When Cd₅ZnSeS₃Te₂ (#8) ((010) in-plane biaxial strain of -1%) is calculated with r2SCAN, the lowest zone-centre optic mode frequency (negative when imaginary) is 32.38 1/cm.

We ran PBEsol on Mn₅W (#12) and found that its lowest zone-centre optic mode frequency (negative when imaginary) is 135.5 1/cm.

When HfSn2Se6 (R-3) (+2.4% uniaxial strain along [11-20]) is calculated with r2SCAN+D3(BJ), the lowest zone-centre optic mode frequency (negative when imaginary) is 27.40 1/cm.

We ran BEEF-vdW on inverse Heusler Fe2CoSi (F-43m) and found that its lowest zone-centre optic mode frequency (negative when imaginary) is 255.7 1/cm.